DFT results

## VSiC2 (P3m1)
GGA-PBEsol results
formation energy: 0.06 eV/atom

## Sr2PbO4 (Pbam), +1.5% axial strain in the [100] direction
GGA-PBEsol results
longest distance from Pb to its first shell of neighbours: 2.303 Å
mean transverse strain: -0.428 %

## Cd4ZnO5 (R-3m)
GGA-PBEsol results
remark: doubtful
density of states within about 0.2 eV of the Fermi level: 0.032 states/eV per atom

## In2GaAlO6 (R3), at 2 GPa
PBE+D3 results
hole mass (harmonic mean over directions): 1.955 m_e